At the DFT (LDA) level, ordered Ga0.75Al0.25N (P3m1, trigonal) shows an effective mass of electrons of 0.23 m0.

Experimentally, Si3N4 (amorphous) has an electron mass of 0.5 m_e (film, approximate value). At the GFN1-xTB (tight binding) level, alpha-Si3N4 shows an effective mass of electrons of 0.88 m0.

At the optB86b-vdW level, Ga3InSe2S2 (P3m1, trigonal) (under 4 GPa pressure) shows an effective mass of electrons of 0.36 m0.

At the rev-vdW-DF2 level, PbGeO2 (Cm, monoclinic) (remark: doubtful) shows an effective mass of electrons of 0.54 m0.

According to DFT-r2SCAN, cubic TiPbO3 (Pm-3m, cubic) (remark: doubtful) has an effective mass of electrons of 0.72 m0.

At the DFT-PBE level, SnAl2SrO6 (R32, rhombohedral) shows an effective mass of electrons of 0.25 m0.

At the DFT-PBEsol level, Al2GaBN4 (P3m1, trigonal) shows an effective mass of electrons of 0.31 m0.

At the DFT (LDA) level, tetragonal InTlTe2 (strained +4.5% in shear between [100] and [001]) shows an effective mass of electrons of 0.17 m0.

According to DFT (LDA), Mg2Sn2S3Se (Cm) (remark: doubtful) has an effective mass of electrons of 0.33 m0.

According to DFT (LDA), Sc2Ge2Se5 (P-3m1, trigonal) has an effective mass of electrons of 0.23 m0.

According to PBE+D4, CaSr2F6 (Immm, orthorhombic) has an effective mass of electrons of 0.53 m0.

According to PBE+D3, ordered Mg0.5Zn0.5Br2 (Cmmm, orthorhombic) has an effective mass of electrons of 0.24 m0.